Q: What does r²SCAN give for KSrNbPO6 (F-43m)?
A: The electronic density of states near the Fermi level (within about 0.4 eV) is 0.400 states/eV per atom.

Q: What does r²SCAN give for SbGe2 (P2, #3)?
A: The electronic density of states near the Fermi level (within about 0.4 eV) is 0.410 states/eV per atom.

Q: What does RPBE give for a neutral selenium-on-molybdenum antisite defect (SeMo) in TiMoS2Se2 (P3m1, #156) (supercell of 24 atoms)?
A: The electronic density of states near the Fermi level (within about 0.4 eV) is 0.435 states/eV per atom.

Task: estimate the PBEsol result for gold substituting for platinum (AuPt) in Mo6PtAl (Pm-3, #200) (1 in every 4 substituted).
Answer: electronic density of states near the Fermi level (within about 0.4 eV) 0.642 states/eV per atom

Task: estimate the r²SCAN result for tin substituting for niobium (SnNb) in Ti2NbN3 (I4/mmm, #139) (1 in every 5 substituted).
Answer: electronic density of states near the Fermi level (within about 0.4 eV) 0.433 states/eV per atom

Task: estimate the PBE result for tin substituting for arsenic (SnAs) (next to 1 As, 2 Ni and 1 Pt) in NiPtAs4 (P2_1/c, #14) (1 in every 16 substituted).
Answer: electronic density of states near the Fermi level (within about 0.4 eV) 0.263 states/eV per atom

Q: What does optB88-vdW give for phosphorus substituting for sulfur (PS) (next to 3 W) in NbWS4 (P-6m2, #187) (dopant: P, 25%)?
A: The electronic density of states near the Fermi level (within about 0.4 eV) is 0.161 states/eV per atom.

Task: estimate the PBE result for cubic ZrN.
Answer: electronic density of states near the Fermi level (within about 0.4 eV) 0.334 states/eV per atom

Task: estimate the LDA result for TaMoN2 (P-3m1, #164).
Answer: electronic density of states near the Fermi level (within about 0.4 eV) 0.372 states/eV per atom

Task: estimate the LAK result for a neutral C-on-N antisite in Hf2Zr2C3N (R3m) (32-atom cell).
Answer: electronic density of states near the Fermi level (within about 0.4 eV) 0.130 states/eV per atom

Task: estimate the r²SCAN result for ordered NiGe0.125Si0.875 (Cm, #8).
Answer: electronic density of states near the Fermi level (within about 0.4 eV) 0.273 states/eV per atom

Task: estimate the PBEsol result for MnFe3CoNi11 (P4/mmm, #123).
Answer: electronic density of states near the Fermi level (within about 0.4 eV) 0.909 states/eV per atom, spin polarization near EF -33.46 % and highest spin moment of any atom 2.860 μ_B

Task: estimate the vdW-DF-cx result for oxygen substituting for carbon (OC) (next to 4 Nb and 2 Ta) in TaNbC (P2/m, #10) (1 in every 8 substituted).
Answer: electronic density of states near the Fermi level (within about 0.4 eV) 0.378 states/eV per atom

Q: What does PBEsol give for a neutral interstitial oxygen atom (O_i) in L12 Fe3Pt (Pm-3m, #221) (supercell of 32 atoms)?
A: The electronic density of states near the Fermi level (within about 0.4 eV) is 1.053 states/eV per atom, the spin polarization near EF is -27.80 %, the total spin magnetic moment of the cell is 66.03 μ_B and the highest spin moment of any atom is 2.609 μ_B.

Q: What does r²SCAN give for α-Sn (Fd-3m, #227)?
A: The electronic density of states near the Fermi level (within about 0.4 eV) is 0.055 states/eV per atom.

Q: What does PBEsol give for TiZnTe4 (P2/m, #10)?
A: The electronic density of states near the Fermi level (within about 0.4 eV) is 0.482 states/eV per atom.

Task: estimate the LDA result for Zn substituting for Al in TiNbAlC (P-3m1) (25% Zn).
Answer: electronic density of states near the Fermi level (within about 0.4 eV) 0.410 states/eV per atom

Task: estimate the PBE result for antimony substituting for tin (SbSn) in Y2Al3SnSi (Cm, #8) (1 in every 4 substituted).
Answer: electronic density of states near the Fermi level (within about 0.4 eV) 0.277 states/eV per atom

Q: What does PBE+D3(BJ) give for a substitutional Rb impurity in K (Im-3m) (1 in 32)?
A: The electronic density of states near the Fermi level (within about 0.4 eV) is 0.788 states/eV per atom.

Task: estimate the r²SCAN result for oxygen substituting for nitrogen (ON) (site 4 of 4) in ordered W0.5Mo0.5N (P3m1, #156) (dopant: O, 6.25%).
Answer: electronic density of states near the Fermi level (within about 0.4 eV) 0.395 states/eV per atom

Q: What does PBEsol give for a neutral interstitial lithium atom (Li_i) in CuAl2-type CrSb2 (supercell of 24 atoms)?
A: The electronic density of states near the Fermi level (within about 0.4 eV) is 0.642 states/eV per atom, the spin polarization near EF is 19.46 %, the total spin magnetic moment of the cell is 15.09 μ_B and the highest spin moment of any atom is 2.516 μ_B.

Task: estimate the PBEsol result for a neutral silicon-site vacancy (VSi) (next to 3 Mo, 5 Si and 2 W) in W2MoSi6 (Fmmm, #69) (supercell of 27 atoms).
Answer: electronic density of states near the Fermi level (within about 0.4 eV) 0.350 states/eV per atom

Q: What does PBEsol give for Zr3Ti10Mo2N15 (C2/m, #12) (far configuration)?
A: The electronic density of states near the Fermi level (within about 0.4 eV) is 0.391 states/eV per atom and the pair binding energy (negative = bound) is -0.004 eV.

Task: estimate the r²SCAN result for a neutral interstitial boron atom (B_i) in FeB-type TiSi (Pnma, #62) (supercell of 32 atoms).
Answer: electronic density of states near the Fermi level (within about 0.4 eV) 0.388 states/eV per atom